First-principles data

Formula	Symmetry	System	Method	Remark	B 1s binding energy shift relative to defect-free bulk in the initial-state approximation (single atom 1.0 Å from the defect centre) [eV]	Initial-state B 1s core-level binding-energy shift relative to the perfect crystal, averaged over 2 atoms 2.0 Å from the defect center [eV]	Initial-state B 1s core-level binding-energy shift relative to the perfect crystal, averaged over 2 atoms 2.1 Å from the defect center [eV]	Initial-state B 1s ΔBE referenced to the defect-free host (1 atom, distance to defect center 2.7 Å, algebraic minimum over 2 nonequivalent sites at that distance) [eV]	B 1s BE(defective) − BE(pristine), initial state only, single atom, higher-valued of 2 kinds of site at 2.7 Å from the defect centre [eV]
BN	F-43m	C on N's site next to O on N's site, charge 0	DFT (r2SCAN)	such values missed their lab check, which had only other elements	-0.39	-1.21	0.93	-1.19	0.97